First-principles data

1. scheelite ytterbium phosphate: DFT-r2SCAN m$_{h}$ (∥ ab) 4.0 m0, c-axis hole effective mass 7.3 m0
2. paraelectric KDP: DFT-r2SCAN electric field gradient V$_{zz}$ at K -1.09 ×10²¹ V/m², EFG asymmetry parameter η at the K site 0.00, magnitude of the K quadrupole coupling constant 1.59 MHz, maximum potassium nuclear quadrupole resonance (NQR) frequency 0.793 MHz, electric field gradient V$_{zz}$ at H 0.48 ×10²¹ V/m², EFG asymmetry parameter η at the H site 0.15
3. orthorhombic gold indium germanide (Au$_{8}$In$_{2}$Ge) in Immm: DFT-r2SCAN magnitude of the Ge quadrupole coupling constant 24.6 MHz, maximum germanium nuclear quadrupole resonance (NQR) frequency 4.10 MHz
4. rhombohedral lithium dysprosium holmium telluride (Li$_{4}$Dy$_{3}$HoTe$_{8}$) in R$\bar{3}$m: r²SCAN+rVV10 shortest Li–Te distance 3.02 angstrom, shortest Dy–Te distance 3.06 angstrom, shortest Ho–Te distance 3.06 angstrom
5. rhombohedral niobium vanadium selenide (Nb$_{3}$VSe$_{8}$) in R$\bar{3}$m: r²SCAN+rVV10 shortest V–Se distance 2.55 angstrom, shortest Nb–Se distance 2.59 angstrom
6. C16H16NO2Ru in P-1: r²SCAN+rVV10 mean Bader atomic volume of nitrogen 16.0 Å^3, mean Bader atomic volume of hydrogen 6.4 Å^3, mean Bader atomic volume of ruthenium 14.6 Å^3, mean Bader atomic volume of carbon 9.8 Å^3, mean Bader atomic volume of oxygen 18.8 Å^3
7. monoclinic Y$_{4}$NSeS$_{2}$ in P2/m: DFT-r2SCAN formation enthalpy -2.05 eV atom⁻¹
8. tetragonal Sc$_{4}$Ag$_{3}$Ga intermetallic in P4/mmm: DFT-r2SCAN (remark: metallic, and in good metals electrons carry most of the heat) ratio of bulk to shear moduli (K/G) 2.47, speed of sound (longitudinal) 4.74 km/s, S-wave velocity V$_{S}$ 2.43 km/s, v$_{m}$ 2.72 km/s, characteristic Debye temperature Θ 300 K, minimum lattice thermal conductivity κ$_{min}$ 0.73 W/m-K
9. monoclinic C$_{7}$H$_{13}$Cl$_{2}$N$_{3}$O$_{2}$ in P2$_{1}$: DFT-HSE06 calculated energy band gap 5.62 eV
10. tetragonal MnFeIr$_{2}$ intermetallic in P4/mmm: DFT-r2SCAN net magnetization 0.16 μB per atom
11. C12H13NO8 in P-1: r²SCAN+rVV10 shortest H–O distance 1.02 angstrom, shortest H–N distance 1.03 angstrom, shortest C–H distance 1.08 angstrom, shortest C–O distance 1.21 angstrom, d$_{NN}$(C–C) 1.39 angstrom
12. monoclinic potassium zinc indium phosphide (KZnInP$_{2}$) in C2/m: r²SCAN+rVV10 electron DOS mass m$_{de}$ 0.82 m0, effective DOS N$_{c}$ (T = 300 K) 1.9e+19 cm⁻³, energy separation to the next conduction band 0.26 eV, effective hole mass 0.64 m0, hole density-of-states effective mass 1.9 m0, effective density of states for holes at T = 300 K 6.5e+19 cm⁻³
13. monoclinic TiV$_{4}$Mo intermetallic in P2$_{1}$/m: DFT-r2SCAN net magnetization 0.00 μB per atom
14. orthorhombic YFeSn$_{3}$ intermetallic in Cmmm: DFT-r2SCAN Y 4d PDOS at E$_{F}$ (states/eV/Y atom) 0.65, Fe 3d PDOS at E$_{F}$ (states/eV/Fe atom) 0.92, Sn 5s PDOS at E$_{F}$ (states/eV/Sn atom) 0.038, Sn 5p PDOS at E$_{F}$ (states/eV/Sn atom) 0.15
15. monoclinic aluminum molybdenum oxide (AlMoO$_{3}$) in P2$_{1}$/m: r²SCAN+U net magnetization 0.00 μB per atom
16. CuNiZrTe3 in C2/m: DFT-r2SCAN 5s orbital population per Te atom (occupied states) 1.8, Te 5s-band center vs. E$_{F}$ (occupied states) -11.52 eV, 5p orbital population per Te atom (occupied states) 4.5, Te 5p-band center vs. E$_{F}$ (occupied states) -3.15 eV
17. trigonal thallium scandium tin chloride (TlScSnCl$_{6}$) in P312: DFT-HSE06 calculated direct band gap 4.15 eV, calculated band gap with SOC 3.91 eV, calculated lowest direct bandgap including spin-orbit interaction 4.05 eV
18. tetragonal lanthanum iron copper nitride (La$_{2}$FeCuN) in P4/mmm: DFT-r2SCAN 3d orbital population per Cu atom (occupied states) 9.7, Cu 3d-band center vs. E$_{F}$ (occupied states) -2.94 eV, 2p orbital population per N atom (occupied states) 4.1, N 2p-band center vs. E$_{F}$ (occupied states) -4.35 eV
19. tetragonal rubidium actinium molybdenum oxide (RbAcMo$_{2}$O$_{7}$) in P4/mmm: r²SCAN+U shifted to the HSE06 gap refractive index in the long-wavelength limit 2.19, high-frequency dielectric constant 4.79, RI at 589 nm 2.33, optical anisotropy Δn in the long-wavelength limit 0.028, birefringence at 589 nm 0.045, photon energy at which the direct absorption coefficient reaches 1 μm⁻¹ 2.30 eV
20. tetragonal Sc$_{5}$As$_{4}$P in I4/m: DFT-r2SCAN shortest Sc–P distance 2.68 angstrom, shortest Sc–As distance 2.72 angstrom
21. tetragonal Sc$_{5}$InAl$_{2}$ intermetallic in I4/mcm: DFT-r2SCAN Sc 3d PDOS at E$_{F}$ (states/eV/Sc atom) 0.87, In 5s PDOS at E$_{F}$ (states/eV/In atom) 0.008, In 5p PDOS at E$_{F}$ (states/eV/In atom) 0.21, Al 3p PDOS at E$_{F}$ (states/eV/Al atom) 0.33
22. tetragonal lanthanum manganese palladium arsenide (La$_{2}$MnPd$_{4}$As$_{3}$) in P$\bar{4}$m2: DFT-r2SCAN ρλ product along the least favorable axis 36.1 ×10⁻¹⁶ Ω m²
23. tetragonal silver mercury indium telluride (AgHg$_{2}$InTe$_{4}$) in I$\bar{4}$2m: r²SCAN+rVV10 mean Bader atomic volume of silver 25.6 Å^3, mean Bader atomic volume of mercury 29.8 Å^3, mean Bader atomic volume of indium 25.0 Å^3, mean Bader atomic volume of tellurium 40.6 Å^3
24. triclinic MoO(PO$_{4}$) in P$\bar{1}$: r²SCAN+U formation enthalpy -2.24 eV atom⁻¹